Simulation summary

La$_4$SiO$_2$ (Cmcm) by DFT-r2SCAN → volume 23 Å³ per atom
BaMg$_2$Ga$_2$N$_4$ (Cm) by r2SCAN+rVV10 → volume 13 Å³ per atom